Calculated properties

| Formula | Symmetry | Case | Functional | Remark | Result |
|---|---|---|---|---|---|
| amorphous SiO2 surface model (OH coverage = 4.1 nm⁻²) | - | band of the O-H stretch of OH bonded to Si (2 modes per cell) at the reacting site after the step O-H* + O-Ru(C5H5)* → (O)2Ru* + CpH (earlier: RuCp2 binds at O-H and loses Cp as CpH), 1.5 nm² per periodic cell | r²SCAN+rVV10 | not checked against measurements; one small patch, and a learned potential made the glass; the product may have lower forms | infrared intensity (per cell, field normal to the surface) 37 km/mol |
| a single Zn adatom on diamond(111), with one H on each top C atom | - | - | transition-state theory on HSE06//r²SCAN+rVV10 | the same calculation in r2SCAN+rVV10 missed its lab check on barriers; a barrier under about 0.01 eV isn't resolved; the prefactor is assumed, and may be tenfold off; only a scale, as the barrier is under 3 kT | rate per path of hopping in the easiest direction (25 °C) 5.7e+12 s⁻¹; rate per path of hopping in the easiest direction (100 °C) 7.3e+12 s⁻¹; rate per path of hopping in the easiest direction (250 °C) 1e+13 s⁻¹; rate per path of hopping in the easiest direction (400 °C) 1.4e+13 s⁻¹ |
| InGaZnO4 (amorphous, low density, 4.75 g/cm³) | - | O atom (of a hydroxyl; neighbours Ga at 1.81 Å (which has 4 O), Zn at 1.98 Å (4 O); H at 0.966 Å; 0.97 Å from the defect) at interstitial H (charge +1; as a hydroxyl; nearest metals Ga at 2.4 Å, Zn at 2.6 Å, Ga at 3.2 Å, In at 3.2 Å and Ga at 3.4 Å) | r²SCAN with half a core hole | such values missed their lab check; a learned potential made the glass; includes a lasting rearrangement of the glass | shift of the onset of the O K-edge absorption (relative to the same atom without the defect) 2.61 eV; shift of the centroid of the O K-edge absorption (relative to the same atom without the defect) 1.44 eV |
| the gas-phase insertion WBr5 + SiCl2 → W(SiBrCl2)Br4 | - | - | ωB97X-D3(BJ) | - | W-Br distance (reacting bond in the first reactant) 2.39 Å; W-Br Mayer bond order (reacting bond in the first reactant) 1.20; Hirshfeld charge on the W in the first reactant 0.39 e |
| B-Nb2O5 | - | point defect Pt_i | r²SCAN with HSE06 band edges | a lower state may be missing; spin-orbit coupling matters here, and is left out; less sure for a partly filled d or f shell; an unsure finite-size correction; the host's gap is unsure | transition level above valence band (+4/+2) 2.57 eV; transition level below conduction band (+4/+2) 1.49 eV |
| ligand dissociation Al(acac)(CH3)2* → Al(acac)(CH3)* + CH3* on the Ru(10-11) surface | - | acac: acetylacetonate | r²SCAN+rVV10//rev-vdW-DF2 | the same calculation in rev-vdW-DF2 missed its lab check | activation barrier from the adsorbed reactant 0.11 eV; energy of the transition state relative to the gas-phase reactant -3.49 eV |
| amorphous In-Ga-Zn-O (In:Ga:Zn = 4:1:1) | - | O atom (bonded to 3 In and 1 Zn; 2.73 Å from the defect) at an O vacancy holding one H (charge +1; as H on metal; the missing O was bonded to 3 In and 1 Zn; nearest metals In at 2.2 Å, In at 2.3 Å, Zn at 2.5 Å, In at 2.6 Å and Ga at 3.3 Å) | LAK on r²SCAN geometries | such values missed their lab check; a learned potential made the glass | quadrupole coupling C_Q of ¹⁷O 2.13 MHz |
| cubic SrTiO3 (Pm-3m) with Ce on 6.25% of the Ti sites (1.0×10²¹ cm⁻³) | - | periodic array of neutral dopants, at the undoped r2SCAN lattice, no spin-orbit coupling | HSE06 on r²SCAN geometries | not checked against measurements; forms that distort the whole host were lower | number of free carriers per dopant in the host's bands 0.00; computed gap between the doped cell's filled and empty bands (at the sampled k-points) 3.410 eV |
| amorphous In-Ga oxide (In:Ga = 1:2) | - | O atom (bonded to 3 In and 1 Ga at 2.10 to 2.28 Å), defect-free, quenched sample 4 | LAK on r²SCAN geometries | such values missed their lab check; a learned potential made the glass | quadrupole coupling C_Q of ¹⁷O 3.46 MHz |
| Ti2AlC | P63/mmc | Hf diffusion by exchange with a vacancy, substitutional on the Al site, paired with V_Al | optB86b-vdW on r²SCAN geometries | the same calculation in r2SCAN missed its lab check; an upper bound | activation energy of diffusion at a fixed vacancy concentration 0.93 eV |
| diffusion of the pair of substitutional Zr and a vacancy on Si sites along the (114)[1-10] symmetric tilt grain boundary in C11b WSi2 | - | - | r²SCAN | not checked against measurements | migration barrier (along [1-10]) 3.90 eV; migration barrier (along [22-1]) 5.89 eV; migration barrier in the easiest direction minus the bulk's 2.14 eV |
| free-standing (101) slab of tetragonal (P42/nmc) ZrO2 with 6 cation layers | - | hkl for a 3.6 × 3.6 × 5.2 Å cell, adsorbate-free, 2 Zr → In substitution + 1 O vacancy per 45 Å² cell, In in cation layer 2 (surface = 1) | one-shot HSE06 on r²SCAN+rVV10 orbitals and geometries | the same calculation in r2SCAN+rVV10 missed its lab check; the doped film is only metastable with the dopants in the middle; includes a rearrangement of a face with the dopants in the middle | segregation energy from the film's middle (negative if favorable) -0.423 eV per In |